First-principles data

transition-state theory on r2SCAN+rVV10 gives MoO2Cl2 adsorbed on a full inhibitor layer of HCOOH (bound by HCOOH + OH* → CHO2* + H2O; 4.1 per nm²) on OH-terminated amorphous SiO2 (4.1 OH nm⁻²) (1.45 nm² periodic slab, gas held at 10 Pa) (remark: not checked against measurements; one patch of a glass that a learned potential made; the slab has a lower form; with estimated vibrations) a log10 of the equilibrium fractional coverage by the intact molecule, ignoring reactions (400 °C) of -6.2.
transition-state theory on r2SCAN+rVV10 predicts that tricarbonyl(trimethylenemethane)ruthenium adsorbed on a full inhibitor layer of dichlorodimethylsilane (bound by SiMe2Cl2 + H* → SiC2H6Cl* + HCl; 2.6 per nm²), less one molecule per cell, on amorphous Si3N4 with surface densities of 4.3 NH2 and 4.3 NH per nm² (1.16 nm² periodic slab, gas held at 10 Pa) (remark: not checked against measurements; one patch of a glass that a learned potential made; the slab has a lower form; with estimated vibrations) has a log10 of the equilibrium fractional coverage by the intact molecule, ignoring reactions (250 °C) of -8.7.
transition-state theory on rev-vdW-DF2//r2SCAN+rVV10 predicts that tricarbonyl(trimethylenemethane)ruthenium adsorbed on a full inhibitor layer of ethanethiol (bound by EtSH → C2H5S* + ½ H2; 6.3 per nm²) on clean Ru(0001) (1.57 nm² periodic slab, gas held at 10 Pa) (remark: not checked against measurements; with estimated vibrations) has a log10 of the equilibrium fractional coverage by the intact molecule, ignoring reactions (250 °C) of -11.8.